Crystal & Symmetry & Theory & Remark & ΔE$_f$ [eV/atom] \\
\hline
MnFe$_2$Pt$_9$ & P4/mmm, no. 123 & MACE-MPA-0 (machine-learned potential) & not the ground state & -0.26 \\